Computed values

When one Ne atom in a-Si4O5N2 (diffusion bottleneck of a single cell, in an Si7N3O4 ring, centered 2.2 Å from the closest atom of the guest-free glass, closest contact d(Ne–O) = 2.40 Å) is calculated with rev-vdW-DF2 on r2SCAN+rVV10 geometries (remark: not checked against measurements; a learned potential made the glass), the activation energy for permeation, from the gas phase to the top of the easiest path through the glass is 0.48 eV and the ETS − E_min for diffusion (TS: highest point of the easiest path through the glass, min: lowest-energy site) is 0.57 eV.
When one H2 molecule in SiOₓ (amorphous, x = 1.5, cell formula Si44O66) (at the bottleneck of one simulation cell, within a ring of 10 Si and 9 O, centered 2.51 Å from the nearest atom of the unperturbed glass, shortest contact H···O 2.22 Å) is calculated with r2SCAN on r2SCAN+rVV10 geometries (remark: not checked against measurements; the glass is a bond-switching model), the activation energy for permeation, from the gas phase to the top of the easiest path through the glass is 0.12 eV and the ETS − E_min for diffusion (TS: highest point of the easiest path through the glass, min: lowest-energy site) is 0.16 eV.
When one triplet O2 molecule in a-HfSiO4 (bottleneck of a single cell, ring of 1 Hf + 5 Si + 6 O, center 1.89 Å from nearest unperturbed host atom, min. contact O–O 2.37 Å) is calculated with r2SCAN on r2SCAN+rVV10 geometries (remark: not checked against measurements; a learned potential made the glass; the search can miss sites where the gas takes an electron or reacts), the activation energy for permeation, from the gas phase to the top of the easiest path through the glass is 1.58 eV and the ETS − E_min for diffusion (TS: highest point of the easiest path through the glass, min: lowest-energy site) is 1.50 eV.
When one NH3 molecule in fluorinated silica glass (SiOF) at 7 at.% F (simulated as Si36F8O68) is calculated with r2SCAN+rVV10 (remark: not checked against measurements; the glass is a bond-switching model; in some cells a lower path may be missing), the median percolation barrier for permeation through 5 glass cells, each measured from the free gas is 0.19 eV, the E_perm incl. ZPE (top of easiest path through the glass vs. free gas, median of 5 cells) is 0.31 eV, the energy barrier for diffusion along the easiest path through the glass (highest point minus lowest-energy site, median of 5 supercells) is 0.72 eV and the diffusion barrier including zero-point energy, from the lowest-energy site to the top of the easiest path through the glass (median over 5 cells) is 0.68 eV.
When one HF molecule in H-free amorphous silicon oxycarbide with 9 at.% C (Si42C10O64 model) (diffusion bottleneck of a single cell, in an Si10C1O9 ring, centered 2.41 Å from the closest atom of the guest-free glass, closest contact d(H–O) = 1.63 Å) is calculated with PBE0-D3(BJ) on r2SCAN+rVV10 geometries (remark: not checked against measurements; the glass is a bond-switching model; for the intact gas, which may also react with the glass; one of the path's saddles is unconfirmed, so the barrier may be too low), the activation energy for permeation, from the gas phase to the top of the easiest path through the glass is -0.09 eV and the ETS − E_min for diffusion (TS: highest point of the easiest path through the glass, min: lowest-energy site) is 0.34 eV.
We ran r2SCAN+rVV10 on one CO2 molecule in amorphous SiCN:H dielectric whose H atomic fraction is 39% (represented by Si36N22C28H54) (remark: not checked against measurements; the glass is a bond-switching model; for the intact gas, which may also react with the glass; in some cells the top is approximate, as no saddle converged) and found that its median percolation barrier for permeation through 5 glass cells, each measured from the free gas is 0.18 eV, its E_perm incl. ZPE (top of easiest path through the glass vs. free gas, median of 5 cells) is 0.21 eV, its energy barrier for diffusion along the easiest path through the glass (highest point minus lowest-energy site, median of 5 supercells) is 0.65 eV and its diffusion barrier including zero-point energy, from the lowest-energy site to the top of the easiest path through the glass (median over 5 cells) is 0.65 eV.
When one H2O molecule in hydrogenated amorphous silicon, with 10% H (modelled as H12Si108) is calculated with PBE0-D3(BJ) on r2SCAN+rVV10 geometries (remark: not checked against measurements; a learned potential made the glass; for the intact gas, which may also react with the glass; in some cells the gas is partly an ion, which semilocal DFT favours, or a lower path may be missing, or what the saddle joins is unconfirmed, or one of the path's saddles is unconfirmed, so the barrier may be too low), the median percolation barrier for permeation through 5 glass cells, each measured from the free gas is 2.55 eV and the energy barrier for diffusion along the easiest path through the glass (highest point minus lowest-energy site, median of 5 supercells) is 2.99 eV.
We ran PBE0-D3(BJ) on r2SCAN+rVV10 geometries on one triplet O2 molecule in glassy SiO2 of low density (bottleneck of one cell, d(center–nearest atom) = 3.41 Å in the unperturbed host, guest–host d_min = 3.04 Å for O···O) (remark: not checked against measurements; the glass is a bond-switching model; the search can miss sites where the gas takes an electron or reacts; the top is approximate, as no saddle converged) and found that its activation energy for permeation, from the gas phase to the top of the easiest path through the glass is -0.14 eV and its ETS − E_min for diffusion (TS: highest point of the easiest path through the glass, min: lowest-energy site) is 0.09 eV.
When one HCl molecule in borophosphosilicate glass (BPSG) with 3 B and 2 P atoms per 14 Si atoms (Si28B6P4O75 cell) (diffusion bottleneck of a single cell, in an Si7B2O9 ring, centered 2.1 Å from the closest atom of the guest-free glass, closest contact d(H–O) = 1.95 Å) is calculated with PBE0-D3(BJ) on r2SCAN+rVV10 geometries (remark: not checked against measurements; the glass is a bond-switching model; for the intact gas, which may also react with the glass; the top is approximate, as no saddle converged), the activation energy for permeation, from the gas phase to the top of the easiest path through the glass is 0.61 eV and the ETS − E_min for diffusion (TS: highest point of the easiest path through the glass, min: lowest-energy site) is 1.14 eV.
We ran r2SCAN on r2SCAN+rVV10 geometries on one He atom in a-TiO2 (remark: not checked against measurements; a learned potential made the glass; in some cells what the saddle joins is unconfirmed, or the barrier is only a lower bound for its path) and found that its median percolation barrier for permeation through 5 glass cells, each measured from the free gas is 1.33 eV and its energy barrier for diffusion along the easiest path through the glass (highest point minus lowest-energy site, median of 5 supercells) is 1.13 eV.
When one HCl molecule in porous OSG (SiCOH) with CH3/Si = 2/3 (Si27C18O45H54 cell) (bottleneck of one cell, d(center–nearest atom) = 2.37 Å in the unperturbed host, guest–host d_min = 2.27 Å for H···H) is calculated with PBE0-D3(BJ) on r2SCAN+rVV10 geometries (remark: not checked against measurements; the glass is a bond-switching model; a lower path may be missing), the activation energy for permeation, from the gas phase to the top of the easiest path through the glass is -0.26 eV and the ETS − E_min for diffusion (TS: highest point of the easiest path through the glass, min: lowest-energy site) is 0.18 eV.
We ran r2SCAN+rVV10 on one H2O molecule in a-Ta2O5 (at the bottleneck in one periodic cell, closest contact 1.45 Å between H of the gas and O of the glass, opening centred 1.58 Å from the nearest atom of the undisturbed structure) (remark: not checked against measurements; a learned potential made the glass; bonds of the glass change; for the intact gas, which may also react with the glass; the gas reacts beyond the saddle; one of the path's saddles is unconfirmed, so the barrier may be too low; a lower path may be missing) and found that its activation energy for permeation, from the gas phase to the top of the easiest path through the glass is 1.50 eV, its ETS − E_min for diffusion (TS: highest point of the easiest path through the glass, min: lowest-energy site) is 2.34 eV and its ΔE_ZPE for the barrier to permeation is 0.13 eV.
We ran PBE0-D3(BJ) on r2SCAN+rVV10 geometries on one NO molecule in OSG (SiCOH) with a Si-CH2-Si to Si-O-Si ratio of 1:3 (Si32C16O48H32 cell) (at the bottleneck of one cell, ring of 10 Si, 3 C and 7 O atoms, centered 1.62 Å from the nearest atom of the unperturbed glass, shortest contact O–H 2.10 Å) (remark: not checked against measurements; the glass is a bond-switching model; the search can miss sites where the gas takes an electron or reacts) and found that its activation energy for permeation, from the gas phase to the top of the easiest path through the glass is 0.65 eV and its ETS − E_min for diffusion (TS: highest point of the easiest path through the glass, min: lowest-energy site) is 0.95 eV.
We ran r2SCAN on r2SCAN+rVV10 geometries on one Ar atom in amorphous Al2O3 (at one cell's bottleneck, in a ring of 5 Al and 5 O atoms, centred 1.87 Å from the nearest atom of the undisturbed glass, closest contact Ar to O 2.41 Å) (remark: not checked against measurements; a learned potential made the glass; bonds of the glass change) and found that its activation energy for permeation, from the gas phase to the top of the easiest path through the glass is 5.41 eV and its ETS − E_min for diffusion (TS: highest point of the easiest path through the glass, min: lowest-energy site) is 4.36 eV.
When one HF molecule in a-SiC:H with 42 at.% H (modeled as Si40C44H60) (diffusion bottleneck in a single cell, Si12C12 ring, centred 1.52 Å from the closest atom of the pristine glass, closest contact H···H at 1.15 Å) is calculated with rev-vdW-DF2 on r2SCAN+rVV10 geometries (remark: not checked against measurements; the glass is a bond-switching model), the activation energy for permeation, from the gas phase to the top of the easiest path through the glass is 0.87 eV and the ETS − E_min for diffusion (TS: highest point of the easiest path through the glass, min: lowest-energy site) is 1.14 eV.
When one Ne atom in phosphosilicate glass with one P to eight Si (modelled as Si32P4O74) (at one cell's bottleneck, in a ring of 5 Si, 1 P and 6 O atoms, centred 2.13 Å from the nearest atom of the undisturbed glass, closest contact Ne to O 2.40 Å) is calculated with PBE0-D3(BJ) on r2SCAN+rVV10 geometries (remark: not checked against measurements; the glass is a bond-switching model), the activation energy for permeation, from the gas phase to the top of the easiest path through the glass is 0.68 eV and the ETS − E_min for diffusion (TS: highest point of the easiest path through the glass, min: lowest-energy site) is 0.75 eV.